Calculated properties

transition-state theory on rev-vdW-DF2//r2SCAN+rVV10 predicts that the reaction [CH2O]* + Hf(NEtMe)4 → NEtMe* + [CH2O]Hf(NEtMe)3* (Hf(NEtMe)4 = tetrakis(ethylmethylamido)hafnium) at a full inhibitor layer of trimethoxy(propyl)silane (bound by Si(nPr)(OMe)3 → SiC5H13O2* + CH2O* + ½ H2; 2.0 per nm²) on W (110), bare (surface cell area 1.48 nm², p = 10 Pa) (remark: not checked against measurements; other bonds change too; the product can fall back, so it assumes a further step that takes 1 s; with estimated vibrations) has a log10 of net reaction events per site per second at 150 °C, disregarding competing reactions of -24.8, a log10 of net reaction events per site per second at 250 °C, disregarding competing reactions of -23.1 and a log10 of net reaction events per site per second at 350 °C, disregarding competing reactions of -22.6.

transition-state theory on r2SCAN+rVV10 predicts that the reaction C6H5S* + H2 → PhSH + H* at a full inhibitor layer of benzenethiol (bound by PhSH + NH2* → C6H5S* + NH3; 3.4 per nm²) on a-Si₃N₄ with an areal density of 4.3 per nm² for NH₂ and 4.3 per nm² for NH (surface cell area 1.16 nm², p = 10 Pa) (remark: this method missed its lab check on layers' densities and losses; its edge-sharing tetrahedra may be unusually reactive; one patch of a glass that a learned potential made; the loss may only thin the layer; the slab has a lower form) has a log10 of net reaction events per site per second at 150 °C, disregarding competing reactions of -22.9, a log10 of net reaction events per site per second at 250 °C, disregarding competing reactions of -18.0, a log10 of net reaction events per site per second at 350 °C, disregarding competing reactions of -14.7 and a log10 of net reaction events per site per second at 450 °C, disregarding competing reactions of -12.2.